## substitutional nitrogen impurity (N_O) in low-density (5.24 g cm⁻³) amorphous InGaZnO4, E_F at the CB minimum, chemical potentials set to half the N2 and O2 energies, oxygen site previously 1.82 Å from Ga, 1.90 Å from Zn and 2.11 Å from In
HISS results
remark: a learned potential made the glass; not checked against measurements, and a related check on crystals missed; one site in one model
charged-state formation energy (q = +1): 6.83 eV

## clean (100) facet of TiN, ordered monolayer of the carboxylic acid C3H6O2 (R-COOH → RCOO* + ½ H2, R = ethyl), Γ = 3.74 molecules nm⁻², 1/cell
r²SCAN+rVV10 on rev-vdW-DF2 geometries results
remark: this kind of calculation missed its lab check; such changes were mostly too negative
work function change upon coating: 0.18 eV

## a-HfO2 with OH coverage of 6.7 nm⁻², F atom (bonded to Xe, and to Hf of the surface) of intact adsorbed XeF2, coverage = 0.84/nm2
PBEsol ΔSCF on r²SCAN+rVV10 geometries results
remark: its lab check passed, but had no case like this; one small patch, and a learned potential made the glass; at best metastable, as a reacted form is lower; less sure, as electrons probably drifted into a level that the hole pulls down
F 1s core ionization energy (relative to the vacuum level of the surface with no adsorbate, calibrated using one experimental peak): 690.16 eV

## solid Zn(C9H16NO)2 (C9H16NO has SMILES CCCCN=C(C)C=C(C)[O-]), molecular crystal, space group P-1, 2 formula units per primitive cell
r²SCAN-D4//rev-vdW-DF2 results
remark: the same calculation in rev-vdW-DF2 missed its lab check on differences between like compounds; melting and decomposition are ignored; this method overstates metal-organics' vapor pressures, on average over tenfold
log10 of the 25 °C saturation vapor pressure in Pa: -3.5
log10 of the 125 °C saturation vapor pressure in Pa: 2.2
log10 of the 175 °C saturation vapor pressure in Pa: 4.1
log10 of the 225 °C saturation vapor pressure in Pa: 5.6
temperature for a sublimation pressure of 1 Torr: 395 K

## Al (space group No. 225), freestanding 1.15-nm-thick (111)-oriented thin film, decomposed using atomic-sphere projections, conduction along [10-1] at 300 K, film of 5 atomic planes
DFT (r2SCAN) results
fraction of the ballistic conductance carried by layer 1 from the top: 21.3 %
fraction of the ballistic conductance carried by layer 2 from the top: 19.3 %
fraction of the ballistic conductance carried by layer 3 from the top: 18.7 %

## wurtzite Al0.83Sc0.17N with Gd on 12.5% of the cation sites, stress-free, one quasi-random Al34Sc8Gd6N48 cell, uniform polarization reversal through the layered hexagonal structure
HSE06 on r²SCAN+rVV10 geometries results
remark: not checked against measurements
ferroelectric switching barrier: 160.9 meV per formula unit

## Zr(NMe2)4 adsorbed on bare CoSi2(111), ending in a Si-Co-Si trilayer, molecular adsorbate, areal density 0.91 nm⁻²
r²SCAN+rVV10 results
sum of the net atomic Bader charges over the adsorbate: -0.73 e
adsorbate-induced work function change: -2.02 eV

## a-In–Ga–Zn–O with cation ratio In:Ga:Zn = 2:1:2, O atom (neighbours Ga at 1.84 Å (which has 4 O), Ga at 1.88 Å (5 O), In at 2.38 Å (5 O)), no defects, quench #4, broadening = 1 eV, energy calibrated to expt. ZnO peak
LAK with a full core hole on r²SCAN geometries results
remark: not checked against measurements; a learned potential made the glass
O K-edge absorption cross section at the 1st of 2 peaks: 1.02 Mb
X-ray absorption cross-section σ at the 2nd of 2 O K-edge peaks: 1.06 Mb

## intermediate in the aqueous cleavage of the Ti-N bond of Ti(OH)3-NHTi(OH)3 (a cluster model of the oxidised surface of a nitride of Ti) by F⁻, 3 further explicit waters, etchant at 1 mol/L, a path on which the metal first binds the new group; at this point: with the bond whole and a new group other than water on the metal
B3LYP-D4/C-PCM results
length of the Ti–N bond to the leaving group: 2.145 Å
new Ti–F bond length: 1.913 Å
∠(new bond, bond to LG): 140 °

## C2H4 adsorbed on Si-terminated PtSi(011) (axes b < a < c)
rev-vdW-DF2 results
shortest adsorbate-to-substrate C–Si bond distance: 1.94 Å
C–H bond length in the adsorbate: 1.10 Å
internal C-C bond length of the adsorbate: 1.56 Å

## 4H-SiC (space group P63mc), Rh on Si's site, on the hexagonal site of Si, net spin 2 μB at charge -1 and 3 μB at charge -2
HISS results
remark: such values missed their lab check
structural relaxation energy of the q = -1 state from the atomic positions of the q = -2 state: 0.35 eV
Huang–Rhys factor for lattice relaxation after the charge-state change -2 → -1, evaluated in charge state -1: 4.3
effective harmonic phonon energy of the q = -1 potential energy curve in the -1/-2 configuration coordinate diagram: 73 meV
structural relaxation energy of the q = -2 state from the atomic positions of the q = -1 state: 0.36 eV
Huang–Rhys factor for lattice relaxation after the charge-state change -1 → -2, evaluated in charge state -2: 4.4
effective harmonic phonon energy of the q = -2 potential energy curve in the -1/-2 configuration coordinate diagram: 74 meV

## layer of adsorbed NH on Si/Ti-terminated C54-phase TiSi2(131) (lattice parameters a < b < c), 1.11 nm² surface supercell
optB88-vdW//rev-vdW-DF2 results
remark: not checked against measurements
mean formation energy per adsorbate at 0.9 per nm², against NH3(g) and H2(g): -1.33 eV
mean formation energy per adsorbate at 3.6 per nm², against NH3(g) and H2(g): -1.22 eV
mean formation energy per adsorbate at 5.4 per nm², against NH3(g) and H2(g): -1.13 eV
mean formation energy per adsorbate at 7.2 per nm², against NH3(g) and H2(g): -0.98 eV
mean formation energy per adsorbate at 9.0 per nm², against NH3(g) and H2(g): -0.82 eV

## bare Ru(0001), (1-ethyl-1,4-cyclohexadiene)(ethylbenzene)ruthenium adsorbed on a full inhibitor layer of butanethiol (bound by BuSH → C4H9S* + ½ H2; 5.7 per nm²), less one molecule per cell,, 1.57 nm² cell, gas at 10 Pa
transition-state theory on r²SCAN+rVV10 results
remark: not checked against measurements; with estimated vibrations
base-10 logarithm of the equilibrium fractional coverage of the intact adsorbate at 250 °C, without reactions: -8.3

## cleavage of Ti(C2H5)F3* into TiF3* and C2H5* on γ-TiAl(110) terminated by Al
harmonic transition-state theory on r²SCAN+rVV10//rev-vdW-DF2 results
remark: the same calculation in rev-vdW-DF2 missed its lab check on barriers; the slab's lower magnetic state isn't used
log10(k_f/s⁻¹) at 200 °C: 1.9
log10(k_f/s⁻¹) at 300 °C: 4.0
log10(k_f/s⁻¹) at 400 °C: 5.5

## Pt3Sc2Si2 (space group No. 55), structure optimized with r2SCAN, axes chosen so that b > a > c
DFT-PBEsol results
specific Sharvin conductance, (001) plane: 0.181 ×10¹⁵ S/m²
specific Sharvin conductance, (100) plane: 0.0795 ×10¹⁵ S/m²
specific Sharvin conductance, (010) plane: 0.147 ×10¹⁵ S/m²
specific Sharvin conductance, (110) plane: 0.116 ×10¹⁵ S/m²
specific Sharvin conductance, (101) plane: 0.162 ×10¹⁵ S/m²
specific Sharvin conductance, (011) plane: 0.181 ×10¹⁵ S/m²

## MoCl4(ads) on CH3-precovered Mo(110) with a CH3 areal density of 7.1 × 10^14 cm⁻², 1.12 nm² surface supercell
rev-vdW-DF2 results
minimum Mo(ads)-Mo(surf) bond distance: 2.55 Å
shortest adsorbate-to-substrate Cl–Mo bond distance: 2.54 Å
d_max(Mo-Cl) within the adsorbate: 2.60 Å